First-principles data

formula; space group; case; functional; total magnetic moment per atom [μ_B/atom]
cubic Cs2KNiF6; Fm-3m; -; HSE06; 0.10
rhombohedral Co3PtPd(11-20); R3m; 9.2 Å slab; PBEsol; 1.22